First-principles data

With r2SCAN+rVV10//rev-vdW-DF2, we obtain for the reaction cyclo[CH(SiH)CHCHCHCH]* → cyclo[CH(Si)CHCHCHCH]* + H* on Ni/Si-terminated NiSi(111) (remark: not checked against measurements) a surface reaction energy ΔE, each adsorbate in its own cell of -0.78 eV.

With ωB97M(2)//PBE0-D3(BJ), we obtain for the gas-phase reaction MoCl2 → MoCl + Cl a BDE at 298 K of 387.8 kJ mol⁻¹.

With ωB97X-D3(BJ), we obtain for gaseous CF3OCF3⁺ (doublet, cation of: bis(trifluoromethyl) ether) a shortest C–F bond length of 1.280 angstrom, a longest C–F bond distance of 1.291 angstrom and a C–O bond length of 1.579 angstrom.

With PBEsol on r2SCAN+rVV10 geometries, we obtain for perovskite-type SrTiO3 in which tin replaces 1 of the titanium atoms in 8 formula units (stress-free, space group R3, pseudocubic axes a ≤ b ≤ c) (remark: not checked against measurements) an avg. Sn Born effective charge (BEC, aa component) of 5.09 e, an average Born effective charge of Sn along the b axis of 5.09 e, a mean Z*_cc(Sn) of 5.09 e, an avg. O Born effective charge (BEC, aa component) of -3.04 e, an average Born effective charge of O along the b axis of -3.04 e and a mean Z*_cc(O) of -3.04 e.

With rev-vdW-DF2//r2SCAN+rVV10, we obtain for the reaction H* + H* → H2(g) (recombinative desorption) at two bonded surface atoms (Ga-H and N-H) on otherwise clean GaN(10-10), with one In atom in the nearest like top site that isn't bonded to the site (1.32 nm² cell) (remark: not checked against measurements) a reaction energy with products at infinite separation of 1.73 eV, an energy change of reaction up to the adsorbed products of 1.63 eV and an E_des of the gaseous product of 0.10 eV.

With r²SCAN, we obtain for interstitial H next to interstitial H in θ-Al2O3 in C2/m (charge 0, Cs symmetry, atom: one of the defect's two H, with 1 H and 2 Al as neighbours) a highest local vibrational mode (LVM) frequency with only this atom allowed to move of 3195 1/cm, a single-atom vibrational frequency along the axis of intermediate stiffness with all other atoms frozen of 1073 1/cm and an Einstein-oscillator wavenumber ν̃_E for one atom vibrating along its axis of smallest force constant in an otherwise rigid lattice of 955 1/cm.

With r²SCAN, we obtain for an O atom (bonded to 2 In and 2 Zn; 3.16 Å from the defect) at an O vacancy (charge +2; the missing O was bonded to 3 In and 1 Zn; nearest metals In at 2.4 Å, In at 2.5 Å, Zn at 2.7 Å, In at 2.9 Å and Zn at 3.1 Å) in amorphous phase of In-Ga-Zn-O with 5:1:6 cation stoichiometry (remark: not checked against measurements; a learned potential made the glass; without the cell's charged background, about 0.2 eV higher per unit of positive charge; with the core hole its sign may differ) an initial-state O 1s core-level binding energy shift relative to the O average in the defect-free film of 0.35 eV and a ΔE_B(O 1s, initial state) with respect to the same site in the defect-free cell of 0.28 eV.

With r²SCAN, we obtain for the 12 non-hydroxyl O atoms (those within 4 Å of the defect) at interstitial H (charge +1; as a hydroxyl; nearest metals In at 2.6 Å, Zn at 2.6 Å, In at 2.7 Å, In at 2.8 Å and Ga at 3.2 Å) in amorphous phase of In-Ga-Zn-O with 4:1:1 cation stoichiometry (remark: not checked against measurements; a learned potential made the glass; without the cell's charged background, about 0.2 eV higher per unit of positive charge) a site-averaged initial-state O 1s CLBE shift relative to the same sites without the defect of 0.08 eV.

With PBEsol + defect scattering theory, we obtain for Mo on Rh's site in Rh in Fm-3m a Δρ_0/c in the dilute limit of 1.90 μΩ cm per at.%.

With r²SCAN, we obtain for an In vacancy in monoclinic IGZO in P2/m (with its cations ordered, on the In site with 6 O neighbours at a mean 2.19 Å, net spin 1 μB at charge -2 and 0 μB at charge -3) (remark: from an extrapolated curve; such barriers missed their lab check, and real ones can be far lower) a Marcus activation energy for electron capture by the defect in charge state -2 of 0.35 eV, a classical thermal barrier for hole capture from the 1D configuration-coordinate model, starting charge state -3 of 0.10 eV and a Marcus barrier height for hole trapping at the defect with charge -3 of 0.08 eV.

Calculations on CHC(CH)O* dissociation into CHCO* and CH* on Ru(10-15) with harmonic transition-state theory on rev-vdW-DF2 (remark: this method missed its lab check on barriers) yield a lg(k_fwd/s⁻¹) at 200 °C of 4.2, a lg(k_fwd/s⁻¹) at 300 °C of 5.8, a lg(k_fwd/s⁻¹) at 400 °C of 7.0 and a log10(k_rev/s⁻¹) at 300 °C, per site at unit coverages of -0.4.

With r2SCAN + Boltzmann transport with a constant mean free path, we obtain for trigonal O1 Ti6 in P-31c (r2SCAN structure) (remark: this method missed its lab check; the bands' parts of the mean Hall coefficient nearly cancel, so unequal scattering could change even its sign) a 1/(e·abs(mean R_H)) at 295 K of 2.26 ×10²² cm⁻³ and a μ_H(295 K) per nm of mean free path of 1.12 cm²/Vs.